AsBaCu in P63/mmc / r2SCAN+rVV10, from the elastic constants / polycrystalline P-wave velocity VP: 4.26 km s⁻¹ / polycrystalline shear wave velocity vs: 2.52 km s⁻¹ / elastic Debye temperature: 284 K
Mo3O16SbSn3V in P21/m / r2SCAN, from the elastic constants / polycrystalline P-wave velocity VP: 3.06 km s⁻¹ / polycrystalline shear wave velocity vs: 1.90 km s⁻¹ / elastic Debye temperature: 237 K